Simulation summary

formula & space group & system & method & result \\
\hline
triclinic Fe$_{2}$(C$_{2}$O$_{4}$)(HPO$_{4}$)$_{2}$·2H$_{2}$O & P$\bar{1}$, #2 & T = 300 K & r2SCAN+U+rVV10 & grain-interior phonon thermal conductivity parallel to a at 100 nm grain size 2.2 W m-1 K-1; phonon thermal conductivity in the b direction inside one 100 nm grain 2.3 W m-1 K-1; single-grain lattice thermal conductivity κ$_{l}$ (c axis, 100 nm grain) 2.6 W m-1 K-1 \\
orthorhombic NaBaP$_{3}$O$_{9}$ & P2$_{1}$2$_{1}$2$_{1}$, #19 & T = 600 K & r²SCAN & grain-interior phonon thermal conductivity parallel to a at 100 nm grain size 0.54 W m-1 K-1; single-grain lattice thermal conductivity κ$_{l}$ (c axis, 100 nm grain) 0.67 W m-1 K-1 \\
silver jarosite (AgFe$_{3}$(SO$_{4}$)$_{2}$(OH)$_{6}$) & - & T = 300 K & r2SCAN+U & grain-interior phonon thermal conductivity parallel to a at 100 nm grain size 1.2 W m-1 K-1; phonon thermal conductivity in the b direction inside one 100 nm grain 1.2 W m-1 K-1; single-grain lattice thermal conductivity κ$_{l}$ (c axis, 100 nm grain) 0.67 W m-1 K-1 \\
beta-SrCN$_{2}$ & - & T = 300 K & r²SCAN & grain-interior phonon thermal conductivity parallel to a at 100 nm grain size 8.8 W m-1 K-1; phonon thermal conductivity in the b direction inside one 100 nm grain 8.8 W m-1 K-1; single-grain lattice thermal conductivity κ$_{l}$ (c axis, 100 nm grain) 7.0 W m-1 K-1 \\
Co(SO4)2 & C2/m & at 300 K & r2SCAN+U+rVV10 & single-grain lattice thermal conductivity κ$_{l}$ (c axis, 100 nm grain) 14 W m-1 K-1 \\
triclinic K$_{2}$Mg(H$_{2}$P$_{2}$O$_{7}$)$_{2}$·2H$_{2}$O & P$\bar{1}$, #2 & T = 300 K & r²SCAN & grain-interior phonon thermal conductivity parallel to a at 100 nm grain size 1.4 W m-1 K-1; single-grain lattice thermal conductivity κ$_{l}$ (c axis, 100 nm grain) 1.4 W m-1 K-1 \\
rhombohedral NiCr$_{3}$(SO$_{4}$)$_{6}$ & R3, #146 & T = 300 K & r2SCAN+U & grain-interior phonon thermal conductivity parallel to a at 100 nm grain size 1.3 W m-1 K-1; phonon thermal conductivity in the b direction inside one 100 nm grain 1.3 W m-1 K-1; single-grain lattice thermal conductivity κ$_{l}$ (c axis, 100 nm grain) 1.4 W m-1 K-1 \\
BaBAsO5 & P3121 & at 300 K & r²SCAN & grain-interior phonon thermal conductivity parallel to a at 100 nm grain size 0.86 W m-1 K-1; phonon thermal conductivity in the b direction inside one 100 nm grain 0.86 W m-1 K-1; single-grain lattice thermal conductivity κ$_{l}$ (c axis, 100 nm grain) 3.4 W m-1 K-1 \\